Calculated properties

compound	space group	system	method	result
CuAu-ordered GaAlAs2	P-4m2	Pt on Ga's site, an ordered alloy	HSE06	distance between Pt and its nearest neighbor As in the -2 charge state 2.44 Å; magnitude of the Pt displacement from its lattice site for defect charge -2 0.08 Å
zincblende indium arsenide	F-43m, #216	Pt_In defect	r2SCAN+rVV10	distance between Pt and its nearest neighbor As in the +1 charge state 2.41 Å; magnitude of the Pt displacement from its lattice site for defect charge +1 0.13 Å; distance between Pt and its nearest neighbor As in the 0 charge state 2.43 Å; magnitude of the Pt displacement from its lattice site for defect charge 0 0.08 Å
zincblende gallium arsenide	-	Pt_Ga defect	DD-RSH-CAM	distance between Pt and its nearest neighbor As in the -2 charge state 2.39 Å; magnitude of the Pt displacement from its lattice site for defect charge -2 0.08 Å